pair of neutral S and Re atoms in vacuum, lowest state identified, atoms colliding head-on, vs. initial relative kinetic energy by scalar-relativistic r2SCAN (remark: not checked against measurements; lacks spin-orbit coupling, which matters here) → distance of closest approach (at 1 eV) 1.651 Å, distance of closest approach (at 3 eV) 1.595 Å, distance of closest approach (at 10 eV) 1.471 Å, distance of closest approach (at 30 eV) 1.293 Å, distance of closest approach (at 100 eV) 1.046 Å
an isolated pair of neutral Mo and Pb atoms, lowest electronic state found, head-on collision, by centre-of-mass energy by scalar-relativistic Hartree-Fock (remark: not checked against measurements) → distance of closest approach (at 300 eV) 0.999 Å, distance of closest approach (at 1000 eV) 0.747 Å, distance of closest approach (at 3000 eV) 0.545 Å
pair of neutral B and Lu atoms in vacuum, lowest state identified, atoms colliding head-on, vs. initial relative kinetic energy by scalar-relativistic CCSD(T) (remark: not checked against measurements) → distance of closest approach (at 1 eV) 1.691 Å, distance of closest approach (at 3 eV) 1.549 Å, distance of closest approach (at 10 eV) 1.292 Å, distance of closest approach (at 30 eV) 1.056 Å, distance of closest approach (at 100 eV) 0.818 Å, distance of closest approach (at 300 eV) 0.606 Å
pair of neutral Mn and Se atoms in vacuum, lowest state identified, atoms colliding head-on, vs. initial relative kinetic energy by scalar-relativistic PBE0 (remark: not checked against measurements) → distance of closest approach (at 1 eV) 1.714 Å, distance of closest approach (at 3 eV) 1.641 Å, distance of closest approach (at 10 eV) 1.484 Å, distance of closest approach (at 30 eV) 1.274 Å, distance of closest approach (at 100 eV) 1.015 Å, distance of closest approach (at 300 eV) 0.788 Å
pair of neutral Fe and Br atoms in vacuum, lowest state identified, atoms colliding head-on, vs. initial relative kinetic energy by scalar-relativistic ωB97M-V (remark: not checked against measurements) → distance of closest approach (at 1000 eV) 0.566 Å, distance of closest approach (at 3000 eV) 0.3929 Å
pair of neutral Kr and Bi atoms in vacuum, lowest state identified, atoms colliding head-on, vs. initial relative kinetic energy by scalar-relativistic Hartree-Fock (remark: not checked against measurements) → distance of closest approach (at 300 eV) 0.988 Å, distance of closest approach (at 1000 eV) 0.729 Å, distance of closest approach (at 3000 eV) 0.527 Å
pair of neutral Na and Ti atoms in vacuum, lowest state identified, atoms colliding head-on, vs. initial relative kinetic energy by scalar-relativistic CCSD(T) (remark: not checked against measurements) → distance of closest approach (at 10 eV) 1.443 Å, distance of closest approach (at 30 eV) 1.172 Å, distance of closest approach (at 100 eV) 0.861 Å, distance of closest approach (at 300 eV) 0.607 Å, distance of closest approach (at 1000 eV) 0.4104 Å, distance of closest approach (at 3000 eV) 0.254 Å
pair of neutral Nb and In atoms in vacuum, lowest state identified, atoms colliding head-on, vs. initial relative kinetic energy by scalar-relativistic ωB97M-V (remark: not checked against measurements) → distance of closest approach (at 1000 eV) 0.698 Å, distance of closest approach (at 3000 eV) 0.4943 Å
pair of neutral P and Lu atoms in vacuum, lowest state identified, atoms colliding head-on, vs. initial relative kinetic energy by scalar-relativistic CCSD(T) (remark: not checked against measurements) → distance of closest approach (at 1 eV) 1.821 Å, distance of closest approach (at 3 eV) 1.736 Å, distance of closest approach (at 10 eV) 1.555 Å, distance of closest approach (at 100 eV) 1.042 Å, distance of closest approach (at 300 eV) 0.799 Å, distance of closest approach (at 1000 eV) 0.566 Å
an isolated pair of neutral Ge and As atoms, lowest electronic state found, head-on collision, by centre-of-mass energy by scalar-relativistic ωB97M-V (remark: not checked against measurements) → distance of closest approach (at 1 eV) 1.705 Å, distance of closest approach (at 3 eV) 1.635 Å, distance of closest approach (at 10 eV) 1.482 Å, distance of closest approach (at 30 eV) 1.277 Å, distance of closest approach (at 100 eV) 1.018 Å, distance of closest approach (at 300 eV) 0.803 Å
pair of neutral Ti and La atoms in vacuum, lowest state identified, atoms colliding head-on, vs. initial relative kinetic energy by scalar-relativistic ωB97M-V (remark: not checked against measurements) → distance of closest approach (at 1 eV) 1.898 Å, distance of closest approach (at 3 eV) 1.793 Å, distance of closest approach (at 10 eV) 1.613 Å, distance of closest approach (at 30 eV) 1.389 Å, distance of closest approach (at 100 eV) 1.108 Å, distance of closest approach (at 300 eV) 0.860 Å
pair of neutral Cu and Mo atoms in vacuum, lowest state identified, atoms colliding head-on, vs. initial relative kinetic energy by scalar-relativistic r2SCAN (remark: not checked against measurements) → distance of closest approach (at 1 eV) 1.838 Å, distance of closest approach (at 3 eV) 1.722 Å, distance of closest approach (at 10 eV) 1.521 Å, distance of closest approach (at 30 eV) 1.295 Å, distance of closest approach (at 100 eV) 1.036 Å, distance of closest approach (at 300 eV) 0.812 Å